[PBE] Na4Br3Cl (Pm-3m, No. 221) (remark: doubtful: it includes the strain energy of another functional's geometry): enthalpy of mixing ΔH_mix from the Fm-3m end members NaCl and NaBr = 8.124 meV atom⁻¹
[r2SCAN] Na2BrCl (P4/mmm, No. 123) (remark: doubtful: the differences between the cells may be largely numerical noise or rounding): enthalpy of mixing ΔH_mix from the Fm-3m end members NaCl and NaBr = 11.58 meV atom⁻¹
[PBE] Na4BrCl3 (Pm-3m, No. 221) (remark: doubtful: it includes the strain energy of another functional's geometry): enthalpy of mixing ΔH_mix from the Fm-3m end members NaCl and NaBr = 9.056 meV atom⁻¹